SnPt2S4Se2 (P3m1), Ge substituting for Sn, 1 in 4 by HSE06+D3(BJ) (remark: doubtful: it includes the strain energy of another functional's geometry) -> substitutional energy 0.7 eV
In8IrO8 (I4/mmm), Ge_In (site 2 of 2), 1 out of 16 by HSE (remark: doubtful: it includes the strain energy of another functional's geometry) -> substitutional energy -0.9 eV
gamma-gallium selenide, Mg_Ga (site 1 of 2), 1 out of 14 by r2SCAN+D3(BJ) -> substitutional energy 0.1 eV
At2Bi3LiO4 (C2), N_O, 1 out of 12 by MS-PBEl (remark: doubtful: it includes the strain energy of another functional's geometry) -> substitutional energy 4.2 eV
AsGa2InP2 (Pmm2), S_As (next to 4 Ga), 1 out of 4 by SCAN+rVV10 (remark: doubtful: it includes the strain energy of another functional's geometry) -> substitutional energy 0.3 eV
AlAu2Zr (Fm-3m), Nb_Zr, 1 out of 8 by r2SCAN+rVV10 -> substitutional energy 2.0 eV
1T-platinum diselenide (P-3m1), Sb_Pt, 1 out of 9 by HSE06+D3(BJ) (remark: doubtful: it relaxed to a cell whose proportions differ from the given one's by over 8%) -> substitutional energy 1.3 eV
cubic scandium fluoride, H_F, 1 out of 24 by HSE -> substitutional energy 5.3 eV
Sc10Sb3Te3 (P-62m), Cl substituting for Te, 1 in 6 by PET-OMAD-S (machine-learned potential) -> substitutional energy 0.8 eV
BaPPt2 (I41/amd), S_P, 1 out of 8 by SG4 -> substitutional energy -0.1 eV
CeP2Ru2 (I4/mmm), S_P, 1 out of 10 by HSE -> substitutional energy 1.4 eV
CuPd2Sc (P4/mmm), Ag_Cu, 1 out of 8 by r²SCAN -> substitutional energy 0.2 eV
BaCuAs (P213), La substituting for Ba, 1 in 16 by DFT-LDA (remark: doubtful: it includes the strain energy of another functional's geometry) -> substitutional energy 0.4 eV
Cs2K2O4Os (C2/m), Sb_Os, 1 out of 4 by HSE (remark: doubtful: it includes the strain energy of another functional's geometry) -> substitutional energy 1.0 eV
C6Nb2TaV3 (P-1), Zr_Nb, 1 out of 4 by r2SCAN+SOC (remark: doubtful: it includes the strain energy of another functional's geometry) -> substitutional energy -0.5 eV
ScIrCoGa (F-43m), Nb substituting for Sc, 1 in 8 by r2SCAN+rVV10 -> substitutional energy 0.1 eV